With HSE, we obtain for the (110) surface of VWMoRu (F-43m) (8.7 Å film) (remark: doubtful: it includes the strain energy of another functional's geometry) a surface energy per unit area of 3.1 J/m^2.

With MS0, we obtain for the (11-20) surface of In3Ga2As4Sb (R3m) (6.4 Å film) (remark: doubtful: it includes the strain energy of another functional's geometry) a surface energy per unit area of 0.5 J/m^2.

Calculations on the (110) surface of WCoPt (Imm2) (10.9 Å film) with PET-OMat-S (machine-learned potential) yield a surface energy per unit area of 2.2 J/m^2.

Calculations on a SrSn5Te6(010) slab (C2/m) (13.5 Å film) with SevenNet-0 (machine-learned potential) yield a surface energy per unit area of 0.2 J/m^2.

With PET-OMat-S (machine-learned potential), we obtain for a PtCu2(11-20) slab (P-3m1) (8.0 Å film) a surface energy per unit area of 1.8 J/m^2.

With r²SCAN, we obtain for a MoSn5(100) slab (I4/mcm) (3.6 Å film) a surface energy per unit area of 0.8 J/m^2.

Calculations on a ZrAuIn(11-20) slab (P63mc) (11.4 Å film) with LDA (remark: doubtful: it includes the strain energy of another functional's geometry) yield a surface energy per unit area of 1.8 J/m^2.

With HSE, we obtain for a Sc4Ag2CuAl(11-20) slab (R-3m) (4.7 Å film) (remark: doubtful: it includes the strain energy of another functional's geometry) a surface energy per unit area of 1.3 J/m^2.

With GGA-PBEsol, we obtain for the (10-10) surface of CoGa2Al6 (P-62m) (11.8 Å film) a surface energy per unit area of 1.1 J/m^2.

Calculations on a H2V2O5(100) slab (C2/m) (6.0 Å film) with PBEsol+SOC (remark: doubtful: it includes the strain energy of another functional's geometry) yield a surface energy per unit area of 0.5 J/m^2.

With r²SCAN, we obtain for the (11-20) surface of NaCrSe2 (R3m) (7.4 Å film) a surface energy per unit area of 0.7 J/m^2.

With HISS, we obtain for a NiPS(110) slab (P21/c) (7.7 Å film) (remark: doubtful: it includes the strain energy of another functional's geometry) a surface energy per unit area of 0.7 J/m^2.